formula & symmetry & case & functional & Fe solution energy E$_{sol}$ [eV] & enthalpy of solution of Fe at saturation [eV] & ΔV per Fe atom [Å³] & binding energy of the iron–vacancy complex [eV] \\
\hline
WMo & Cmmm & isolated Fe impurity & r2SCAN & 0.68 & 0.68 & -2.8 & 0.02 \\